DFT results

- cubic potassium metatantalate, +1% biaxial strain in (110), no Poisson relaxation: HSEsol theoretical band gap Eg 3.3 eV [expt.: KTaO3 (Pm-3m): band gap = 3.5 eV (n-type)]
- CaSc2SiO6 (space group Cc), on the lattice of CaAl2SiO6: HSE06 theoretical band gap Eg 6.3 eV